{"formula": "a-SiC:H with 42 at.% H (modeled as Si40C44H60)", "case": "reaction Si-C + HBr → Si-Br + H-C of one molecule with one Si-C bond, at one 1.9 Å bond picked for a low transition state, with the attacked Si bonded to 4 C, and the leaving C to 4 Si at angles of 84°, 104° and 136° to the bond", "xc": "r2SCAN on r2SCAN+rVV10 geometries", "remark": "not checked against measurements; the glass is a bond-switching model; the molecule is no longer intact at the start", "energy of the unreacted molecule adjacent to the bond vs. the isolated molecule and guest-free glass [eV]": 0.35}